Simulation summary

Ag₂Te₄O₁₁ [No. 2] by r2SCAN => high-frequency dielectric constant ε∞ 5.26, frequency of the lowest Γ-point optical mode 38 1/cm, highest zone-centre phonon wavenumber with the longitudinal-optical (LO) correction 779 1/cm
Na₈Tl₇Ni₈FeF₄₈ [No. 149], (101̄0) surface plane by r2SCAN (remark: may be polar) => surface formation energy 0.74 J m⁻²
AgCdInS₃ [No. 8] by HSE06 => computed minimum direct energy gap 1.24 eV, computed Eg (with SOC) 1.23 eV
LaPdSn2 [Cmcm], (110) surface by r2SCAN => surface formation energy 0.89 J m⁻²
TiTaRu2 [Fm-3m], compare: mixture by LDA against the same mixture relaxed again => formation energy with respect to competing phases (LDA) 27 meV per atom
SnSb2Te3 [P-3m1], (0001) surface by r2SCAN+rVV10 => surface formation energy 0.18 J m⁻²
ScPdP [Pnma], (210) surface by RPBE => nitrogen adsorption energy calculated with the RPBE functional 0.17 eV
Ti₃PdO [No. 140], (001) surface plane by r2SCAN => r²SCAN ΔE_ads(H) -1.199 eV
TiCrC₂ [No. 194], (101̄0) surface plane by r2SCAN => surface formation energy 2.08 J m⁻²
Cd₂₄Be₇PdSe₃₂ [No. 215] by HSE06 => computed band-gap energy 0.00 eV
BaLa₂Fe₂O₇ [No. 139] by r2SCAN => magnetic moment per atom 0.00 Bohr magnetons per atom
ScIrO₄ [No. 14], point defect Alᵢ by r2SCAN => V(host + one Al atom) − V(host) 7.8 Å³, net spin moment change of the simulation cell after inserting one aluminum atom 0.99 μ_B
MgHgCd₂Te₄ [No. 121], (102) surface plane by r2SCAN+rVV10 => surface formation energy 0.37 J m⁻²
Y₂Cu₂Ag [No. 65] by the RPA on formation and cohesion (on r2SCAN's orbitals) => formation energy in the random phase approximation -0.29 eV atom⁻¹, RPA cohesive energy 3.85 eV atom⁻¹
PaNBr [R-3m] by HSE06 => computed minimum direct energy gap 0.86 eV, computed Eg (with SOC) 0.74 eV
Ti₆Ge₅ [No. 72] by LDA => magnetic moment per atom 0.00 Bohr magnetons per atom
Sc3IrO [Cmcm], (130) surface by r2SCAN+rVV10 => surface formation energy 1.49 J m⁻²
MgAgAs-type ErPdSb by r2SCAN => cell volume per atom 23.1 Å³/atom
Na₂NiTiO₄ [No. 10] by r2SCAN+U => magnetic moment per atom 0.00 Bohr magnetons per atom
Ga2Te3 [Cc], (010) surface by r2SCAN => E_vac − E_VBM 5.11 eV
calcium nitride fluoride (Ca₂NF) [No. 166] by r2SCAN => G 48 GPa, modulus of elasticity 120 GPa
tetragonal CuRh₂O₄ by HSE06 => computed minimum direct energy gap 1.56 eV, mass per unit volume 7.36 g/cc, energy relative to the most stable decomposition products -16 meV per atom
HfSnO3 [Amm2], (031) surface by r2SCAN+rVV10 => surface formation energy 1.19 J m⁻²
Hf₂CuSi₄ [No. 63], (170) surface plane by PBEsol => surface formation energy 1.94 J m⁻²